[RPBE] Au-doped Cu Σ5 (210)[001] symmetric tilt grain boundary (fcc), one impurity atom per 0.86 nm² (remark: the same calculation in r2SCAN missed its lab check): segregation energy from a substitutional site in bulk Cu (negative if bound) (most stable site) = -0.47 eV